DFT results

Compound, System, Theory, Remark, Result
amorphous InGaZnO4 (cooled at 270 K/ps), "In atom (bonded to 5 O; to 6 O without the defect; 2.43 Å from the defect) at an O vacancy (charge 0; the missing O was bonded to 1 In, 1 Ga and 1 Zn; nearest metals Ga at 1.6 Å, In at 2.4 Å, Zn at 2.5 Å, Zn at 2.8 Å and In at 3.0 Å)", LAK on r2SCAN geometries, "such values missed their lab check, which had only other elements; a learned potential made the glass; it may ionize in a larger cell; the sign means little, as η is near 1", ¹¹⁵In NQCC (C_Q) 276 MHz
"amorphous multicomponent oxide with In, Ga and Zn cations in a mole ratio of 3:1:2", "In atom (neighbours O at 2.05, 2.13, 2.19 and 2.26 Å; H at 1.82 Å; nearest metal In at 3.03 Å; 1.82 Å from the defect) at an O vacancy holding one H (charge +1; as H on metal; the missing O was bonded to 3 In and 1 Ga; nearest metals In at 2.0 Å, In at 2.2 Å, In at 2.3 Å, Ga at 2.8 Å and Zn at 3.2 Å)", HSE06 on r2SCAN geometries, "such values missed their lab check, which had only other elements; a learned potential made the glass", ¹¹⁵In NQCC (C_Q) -225 MHz; asymmetry η_Q of the quadrupole coupling tensor 0.20
amorphous In-Ga-Zn oxide (In:Ga:Zn = 10:1:1), "In atom (bonded to 5 O; 2.75 Å from the defect) at an O vacancy holding two H (charge +2; as one H on metal and a hydroxyl; the missing O was bonded to 3 In; nearest metals In at 1.8 Å, In at 2.3 Å, In at 2.3 Å, In at 3.2 Å and In at 3.6 Å)", r²SCAN, "such values missed their lab check, which had only other elements; a learned potential made the glass", ¹¹⁵In NQCC (C_Q) 108 MHz; asymmetry η_Q of the quadrupole coupling tensor 0.31
amorphous In2O3, "In atom (bonded to 6 O; 3.81 Å from the defect) at an O vacancy holding one H (charge +1; as H on metal; the missing O was bonded to 3 In; nearest metals In at 2.2 Å, In at 2.2 Å, In at 2.3 Å, In at 3.8 Å and In at 3.8 Å)", HSE06 on r2SCAN geometries, "such values missed their lab check, which had only other elements; a learned potential made the glass", ¹¹⁵In NQCC (C_Q) 175 MHz
amorphous indium-gallium oxide (1:1 In:Ga), "In atom (bonded to 6 O at 2.11 to 2.25 Å), pristine, quenched model 1", LAK on r2SCAN geometries, "such values missed their lab check, which had only other elements; a learned potential made the glass", ¹¹⁵In NQCC (C_Q) -140 MHz
"amorphous multicomponent oxide with In, Ga and Zn cations in a mole ratio of 4:2:3", "In atom (bonded to 5 O at 2.07 to 2.23 Å), pristine, quenched model 1", r2SCAN with semicore states, "such values missed their lab check, which had only other elements; a learned potential made the glass", ¹¹⁵In NQCC (C_Q) 204 MHz
"amorphous multicomponent oxide with In, Ga and Zn cations in a mole ratio of 3:1:1", "In atom (bonded to 6 O; 2.49 Å from the defect) at interstitial H (charge -1; as a hydroxyl; nearest metals In at 2.5 Å, Zn at 2.7 Å, In at 2.7 Å, In at 2.8 Å and In at 3.1 Å)", r²SCAN, "such values missed their lab check, which had only other elements; a learned potential made the glass; it may ionize in a larger cell; metals trap two of the electrons, and in HSE06 such forms are almost never as stable as charge +1; includes a lasting rearrangement of the glass", ¹¹⁵In NQCC (C_Q) -139 MHz; asymmetry η_Q of the quadrupole coupling tensor 0.59
amorphous In-Ga-Zn oxide (In:Ga:Zn = 2:1:1), "In atom (bonded to 6 O; 3.62 Å from the defect) at interstitial H (charge +1; as a hydroxyl; nearest metals In at 2.6 Å, In at 2.8 Å, In at 2.8 Å, In at 3.0 Å and Ga at 3.1 Å)", r²SCAN, "such values missed their lab check, which had only other elements; a learned potential made the glass", ¹¹⁵In NQCC (C_Q) 88 MHz; asymmetry η_Q of the quadrupole coupling tensor 0.56